According to MACE-MPA-0+D3(BJ) (machine-learned potential), Cs2NaSbSe4 in I-42m has an elastic constant C44 of 3.79 GPa, a Poisson's ratio νH in the Hill approximation of 0.324, a longitudinal sound speed in the polycrystalline material of 2.489 km/s, an isotropic aggregate VS of 1.270 km/s and a θD from the mean sound velocity of 130.5 K. According to r²SCAN, Sn2Si2Ge in R3m, #160 (-1.6% uniaxial deformation along [0001]) (remark: without LO-TO splitting) has a top zone-centre optical mode of 416 1/cm.